We ran GFN1-xTB (tight binding) on tetragonal TaSi4Ge5 in I-4m2, no. 119 and found that its frequency of the lowest Γ-point optical mode (negative values denote imaginary frequencies) is 22.22 cm-1. When cubic Cs2WTlF6 in Fm-3m, no. 225 is calculated with PET-MAD-S 1.6 (machine-learned potential), the frequency of the lowest Γ-point optical mode (negative values denote imaginary frequencies) is -56.51 cm-1. We ran MACE-MPA-0 (machine-learned potential) on cubic HfSc3N4 in Pm-3m, no. 221 (+3% uniaxial strain along [001], other dimensions held) and found that its frequency of the lowest Γ-point optical mode (negative values denote imaginary frequencies) is 121.5 cm-1. When tetragonal Zn3SSe2 in I-4m2, no. 119 is calculated with Stillinger-Weber (force field), the frequency of the lowest Γ-point optical mode (negative values denote imaginary frequencies) is 94.76 cm-1.